Computed values

We ran r2SCAN+rVV10 on rhombohedral Sr₂EuP₂O₈ (space group R-3m) (remark: the magnetic order is undecided) and found that its net magnetic moment μ is 0.5 μB/atom. When orthorhombic NiSrH₃ (space group Cmcm) is calculated with r2SCAN, the net magnetic moment μ is 0.0 μB/atom. When GdIn3O6 (space group Ia-3) is calculated with r2SCAN (remark: the magnetic order is undecided), the net magnetic moment μ is 0.7 μB/atom. We ran r2SCAN on Cu2InAlSeS3 (space group P1) and found that its net magnetic moment μ is 0.0 μB/atom. We ran r2SCAN on trigonal Nb₄ScC₄N (space group P3m1) and found that its net magnetic moment μ is 0.0 μB/atom. We ran r2SCAN+rVV10 on hexagonal MgI (space group P6₃/mmc) and found that its net magnetic moment μ is 0.0 μB/atom. We ran r2SCAN+U on BaCo2MnO6 (space group R-3) (remark: the magnetic order is undecided) and found that its net magnetic moment μ is 0.3 μB/atom. When trigonal In₂C₃Te₃ (space group P3m1) is calculated with r2SCAN+rVV10, the net magnetic moment μ is 0.0 μB/atom. When tetragonal InAc₂Ge₂ (space group P4/mbm) is calculated with PBEsol, the net magnetic moment μ is 0.0 μB/atom. When MnIrP8 (space group P-1) is calculated with PBEsol, the net magnetic moment μ is 0.0 μB/atom. When Ba13Sn5Te12 (space group P-3m1) is calculated with PBEsol, the net magnetic moment μ is 0.0 μB/atom. When monoclinic ThYB₅ (space group C2/c) is calculated with r2SCAN, the net magnetic moment μ is 0.0 μB/atom. We ran r2SCAN+rVV10 on Sr3NbO5 (space group P4/mmm) (remark: the magnetic order is undecided) and found that its net magnetic moment μ is 0.0 μB/atom. We ran r2SCAN on orthorhombic IrScS₃ (space group Pnma) and found that its net magnetic moment μ is 0.0 μB/atom. We ran HSE06 on MgB4 (space group Pnma) and found that its net magnetic moment μ is 0.0 μB/atom. We ran r2SCAN+rVV10 on cubic GeAs₄Se₈ (space group F-43m) and found that its net magnetic moment μ is 0.0 μB/atom. We ran r2SCAN on hexagonal Ir₂Sr₃O₈ (space group P-6) and found that its net magnetic moment μ is 0.0 μB/atom. When π-SnSe (space group P213) is calculated with r2SCAN, the net magnetic moment μ is 0.0 μB/atom. We ran HSE06 on hexagonal HfAs₂O₇ (space group P6₃/m) and found that its net magnetic moment μ is 0.0 μB/atom. When monoclinic NiSi₃P₄ (space group Cm) is calculated with r2SCAN, the net magnetic moment μ is 0.0 μB/atom. We ran r2SCAN+U on triclinic W₄MgO₁₂ (space group P1) and found that its net magnetic moment μ is 0.0 μB/atom. When Na3CaLaN (space group P3m1) is calculated with vdW-DF-cx, the net magnetic moment μ is 0.0 μB/atom. We ran PBEsol on tetragonal Sr₂AgSc₂Ge₂VO₁₂ (space group I4₁/acd) and found that its net magnetic moment μ is 0.0 μB/atom. We ran PBEsol on orthorhombic AlNi₂PrSi₂ (space group Cmmm) (remark: 4f moments left out) and found that its net magnetic moment μ is 0.0 μB/atom. When orthorhombic Cd₄Ba₉Sb₈Te (space group Imm2) is calculated with r2SCAN+rVV10, the net magnetic moment μ is 0.0 μB/atom. We ran HSEsol on MgAgP (space group F-43m) and found that its net magnetic moment μ is 0.0 μB/atom. When hexagonal Rh₃Ti₃Si₂P (space group P-6) is calculated with r2SCAN+rVV10 (remark: the magnetic order is undecided), the net magnetic moment μ is 0.1 μB/atom. When Nd2Cd6S9 (space group P31m) is calculated with r2SCAN (remark: 4f moments left out), the net magnetic moment μ is 0.0 μB/atom. When orthorhombic Ge₅Se₂ (space group Cmmm) is calculated with r2SCAN+rVV10, the net magnetic moment μ is 0.0 μB/atom. We ran r2SCAN on rhombohedral TiZr₆N₆H₂ (space group R3m) and found that its net magnetic moment μ is 0.0 μB/atom. We ran r2SCAN+rVV10 on monoclinic BeSiSe₃ (space group Cc) and found that its net magnetic moment μ is 0.0 μB/atom. We ran r2SCAN on Cu2InBSe4 (space group I-4) and found that its net magnetic moment μ is 0.0 μB/atom.